{"compound": "RaGeSi5N8", "space_group": "Cm, No. 8", "system": "B substitutional on Si (B_Si)", "method": "r2SCAN, against HSE06's band edges", "donor transition level below the conduction band minimum [eV]": 3.60, "acceptor charge transition level referenced to the VBM [eV]": 1.68, "depth ΔE of the deepest defect level from the closer of E_c and E_v [eV]": 1.68}
{"compound": "LiMg2Al2PTe4", "space_group": "C2221, No. 20", "method": "r2SCAN", "ΔH_f [eV/atom]": -0.83}
{"compound": "CaCo2Ge2", "space_group": "I4/mmm", "method": "r2SCAN", "shear elastic modulus [GPa]": 68, "Young's modulus [GPa]": 162}
{"compound": "Sc2W5B7", "space_group": "Cmcm, No. 63", "method": "r2SCAN", "magnetic moment [μB per atom]": 0.00}
{"compound": "La2EuO2", "space_group": "I4/mmm, No. 139", "method": "r2SCAN", "largest atom-resolved magnetic moment [μB]": 7.45, "energy advantage of parallel spin alignment over the best alternative arrangement [meV per magnetic atom]": -8}
{"compound": "MoBTe3(0001) surface", "space_group": "P-3m1, No. 164", "method": "r2SCAN+D4", "E_vac − E_VBM [eV]": 4.92}
{"compound": "Ta3Pd4", "space_group": "P4/mmm", "method": "r2SCAN", "mean atomic volume [A^3/atom]": 16.1}
{"compound": "Ni16Si31B", "space_group": "I-43m, No. 217", "system": "H in an interstitial position (H_i)", "method": "r2SCAN", "single-atom hydrogen binding energy in the host [eV]": -0.26, "effective volume of one added hydrogen atom [Å^3]": 5.8, "change in total cell magnetisation on addition of one hydrogen atom [μB]": 0.00}
{"compound": "Rb2NaGdH6", "space_group": "Fm-3m", "method": "r2SCAN+rVV10", "bulk modulus B [GPa]": 20}
{"compound": "Ni5Pd4", "space_group": "Immm, No. 71", "method": "r2SCAN", "ΔH_f [eV/atom]": 0.02}
{"compound": "silicon carbide (SiC)", "space_group": "P3m1, No. 156", "method": "DD-r2SCANH", "computed band gap E_g [eV]": 2.08, "expt.": "SiC (4H): band gap = 3.2 eV (approximate value)"}
{"compound": "gadolinium chromate(V) (GdCrO4)", "space_group": "I41/amd, No. 141", "method": "HSE06", "computed minimum direct band gap [eV]": 1.82}